Calculated properties

α-cristobalite SiO2(101) surface with 4.9 single silanols/nm², etch step (*CH2)(*O)2SiF + HF(g) → (*CH2)(*O)SiF2 + *OH (HF breaking the Si-O back bond; CH2 in place of one of the site's O neighbours), 1.63 nm² cell
functional: HSE06-D3(BJ)//r²SCAN+rVV10
remark: r2SCAN+rVV10 missed its lab check on barriers
energy barrier from the adsorbed reactants to the transition state: 1.72 eV
barrier height relative to the separated reactants: 1.03 eV
reverse barrier: 0.79 eV

gas-phase reaction AlF3(AsH3) → AlF3 + AsH3
functional: a collision-limit estimate on CCSD(T)//PBE0-D3(BJ)
remark: not checked against measurements
log₁₀ of the upper-bound high-pressure-limit rate coefficient in s⁻¹ at 200 °C: 9.8
log₁₀ of the upper-bound high-pressure-limit rate coefficient in s⁻¹ at 300 °C: 11.0
log₁₀ of the upper-bound high-pressure-limit rate coefficient in s⁻¹ at 400 °C: 11.8

amorphous In2O3 (a-In2O3), O atom (bonded to 3 In; 2.29 Å from the defect) at interstitial H (charge +1; as a hydroxyl; nearest metals In at 2.5 Å, In at 2.6 Å, In at 2.7 Å, In at 2.8 Å and In at 3.0 Å)
functional: LAK on r²SCAN geometries
remark: such values missed their lab check; a learned potential made the glass
¹⁷O QCC (C_Q): 4.65 MHz

amorphous SiOₓ with x = 1.75 (modelled as Si40O70), reaction Si-Si + HF → Si-F + H-Si of one molecule with one Si-Si bond, at one 2.32 Å bond picked as typical, with the attacked Si bonded to 3 O and 1 Si, and the leaving Si to 3 O and 1 Si at angles of 104°, 114° and 115° to the bond, in the product
functional: r²SCAN+rVV10
remark: the glass is a bond-switching model
atoms-in-molecules (AIM) charge on the Si undergoing attack: 3.27 e
partial charge (Bader) on the leaving Si: 3.12 e
Bader charge on the F atom of the molecule: -0.85 e
Bader charge on the transferred H atom: -0.68 e

H interstitial in amorphous In-Ga-Zn-O (In:Ga:Zn = 1:2:1), 171-atom sample no. 7
functional: r2SCAN
remark: a learned potential made the glass; not checked against measurements; the RPA puts such levels lower in energy
(+1/-1) transition level below the conduction band minimum (most stable site for each charge state, hydride only for charge -1): -0.73 eV
trap depth below EC of the (+1/-1) level, with the energetically preferred site taken for each charge: -0.73 eV

gaseous AlH2(vinyl), name: dihydrido(vinyl)aluminium
functional: B2GP-PLYP-D3(BJ)//ωB97X-D3(BJ)
remark: not checked against measurements
vertical ionization energy: 10.43 eV
adiabatic ionization energy: 9.33 eV
adiabatic electron affinity (AEA): 0.23 eV
vertical detachment energy of the anion: 0.82 eV

a Si vacancy near the interface of SiO2 on Si(001) (model 3), 3.3 Å into the Si from interface 2, at a site bonded to 4 Si
functional: TASK
remark: one site in one model; a metastable level in HSE06; a nearby site is lower; a lower state of another sort isn't counted; the defect moves or rebonds away from this site; includes a wider rearrangement of the stack; the same calculation in HSE06 missed its lab check
Fermi energy relative to the Si VBM at which charge states 0 and -2 are equally stable: 0.75 eV
Fermi energy relative to the Si VBM at which charge states -1 and -2 are equally stable: 0.41 eV

interstitial N2 in an amorphous In–Ga–Zn oxide with atomic ratio In:Ga:Zn = 1:4:1, at a site beside a void where it rests at charge 0 as an N2 molecule, with N bonded to no metal, and N bonded to no metal, Fermi level at the conduction band minimum, against N2 gas
functional: HSE06
remark: a learned potential made the glass; not checked against measurements; without dispersion; one site in one model
ΔEf (charge 0): 1.67 eV

gaseous SiH2(NCMe), name: (acetonitrile)dihydridosilicon
functional: binary-encounter-Bethe (BEB) theory on Hartree-Fock orbitals with an ωB97M-V threshold
remark: not checked against measurements
peak electron-impact TICS: 11.0 Å²
electron energy E_max at peak ionization cross section: 62 eV

non-crystalline HfO2, reaction Hf-O + H2O → Hf-OH + H-O of one molecule with one Hf-O bond, at one 2.2 Å bond picked as typical, with the attacked Hf bonded to 6 O, and the leaving O to 4 Hf at angles of 99°, 102° and 105° to the bond
functional: PBE0-D3(BJ) on r²SCAN+rVV10 geometries
remark: the same calculation in r2SCAN+rVV10 missed its lab check on reaction energies; a learned potential made the glass; other bonds change too; the search is unsure in glasses with a metal; the attacked bond doesn't fully break
E(product) − E(empty glass) − E(free molecule): 1.18 eV

isolated neutral Zn–As atom pair, lowest electronic state found, relative to the separate atoms
functional: scalar-relativistic CCSD(T)
remark: not checked against measurements
interaction potential at an internuclear distance of 0.25 Å: 10100.9 eV
interaction potential at an internuclear distance of 0.6 Å: 869.1 eV
interaction potential at an internuclear distance of 0.7 Å: 508.1 eV
interaction potential at an internuclear distance of 0.8 Å: 297.0 eV
interaction potential at an internuclear distance of 0.9 Å: 170.9 eV
interaction potential at an internuclear distance of 1 Å: 102.2 eV

I atom transfer from adsorbed NbI4 to the Si-terminated NbSi2(10-12) surface, leaving NbI3*
functional: harmonic transition-state theory on optB88-vdW//rev-vdW-DF2
remark: the same calculation in rev-vdW-DF2 missed its lab check on barriers; the surface itself rearranges
log10 of the forward rate coefficient in s⁻¹ at 200 °C: 10.5
log10 of the forward rate coefficient in s⁻¹ at 300 °C: 10.9
log10 of the forward rate coefficient in s⁻¹ at 400 °C: 11.1
log₁₀(k_−1/s⁻¹), reverse step, per site with θ = 1 for each reacting adsorbate, T = 300 °C: 6.8

gas-phase dissociation ZnMe(OH)⁻ → Zn(OH)⁻ + CH3
functional: ωB97M-V//ωB97X-D3(BJ)
remark: not checked against measurements; more diffuse functions might bind the anion more; the ion is at best metastable
ΔE_diss(0 K): 1.44 eV

loss of F from Al(CH3CH(CH2)CH3)3F* to form Al(CH3CH(CH2)CH3)3* + F* on the IrAl(110) facet with a mixed aluminum–iridium top layer
functional: harmonic transition-state theory on RPBE//rev-vdW-DF2
remark: the barrier may be far too high, as the path may not begin at the reactant's lowest pose
log₁₀(k_−1/s⁻¹), reverse step, per site with θ = 1 for each reacting adsorbate, T = 300 °C: 6.4

Hacac adsorbed on Ir(111), Hacac: acetylacetone (enol)
functional: rev-vdW-DF2
shortest O-Ir distance (adsorbate O, surface Ir): 2.12 angstrom
shortest C-Ir distance (adsorbate C, surface Ir): 2.12 angstrom
largest C-C bond length inside the adsorbate: 1.53 angstrom
r_max(C–O), adsorbate-internal bonds: 1.49 angstrom

gaseous FeH2(CO)4, name: tetracarbonyldihydridoiron
functional: ωB97X-D3(BJ)
largest angle subtended at Fe by C and H: 172 °
H–Fe–H interatomic angle: 84 °